First-principles data

r2SCAN+rVV10 predicts that cubic TiN(100) on tetragonal CuGaS2(110) (remark: this method failed a lab check: work of separation) has a work of separation of 0.829 J m⁻².
r2SCAN+rVV10 predicts that Pbcn CaB2O4(101) on Pna21 ZnCl2(010) has a work of separation of 0.660 J m⁻², a shortest interatomic distance across the interface of 1.97 angstrom and an interface dipole potential of -1.15 eV.
r2SCAN+rVV10 predicts that cubic Al(111) on tetragonal ZnF2(101) (remark: this method failed a lab check: work of separation) has a work of separation of 1.03 J m⁻².
r2SCAN+rVV10 predicts that P63/mmc InSe(0001) on P42/nmc Zn3P2(101) has a work of separation of 0.399 J m⁻², a shortest interatomic distance across the interface of 2.62 angstrom and an interface dipole potential of -0.419 eV.
r2SCAN+rVV10 predicts that cubic Ir(110) on monoclinic Cu2SiSe3(010) (remark: this method failed a lab check: work of separation) has a work of separation of 3.13 J m⁻².
r2SCAN+rVV10 gives F-43m ScPdSb(100) on I-43m Ca4Al6O13(100) a work of separation of 0.921 J m⁻², a shortest interatomic distance across the interface of 1.97 angstrom and an interface dipole potential of 1.59 eV.
r2SCAN+rVV10 gives cubic Pd(111) on orthorhombic K2Se3(110), coincidence cell 2 (remark: this method failed a lab check: work of separation) a work of separation of 1.70 J m⁻².
r2SCAN+rVV10 gives trigonal MgAl2C2(10-11) on tetragonal CuGaS2(101) a work of separation of 0.993 J m⁻², a shortest interatomic distance across the interface of 1.94 angstrom and an interface dipole potential of -0.793 eV.